Compound	Symmetry	System	Theory	Result
Cs2CuSbBr6	R3m	-	HSEsol	volume per atom 35.4 Å3/atom
Ba2HgWO6	R-3	-	HSEsol	net magnetic moment μ 0.00 μB/atom
MnAs8Te	Cmc21	transition: Néel	r2SCAN fit to orders, Monte Carlo	T_N (fit to magnetic configurations) 280 K
AgPbF8	P-1	-	r2SCAN	calculated band gap 0.17 eV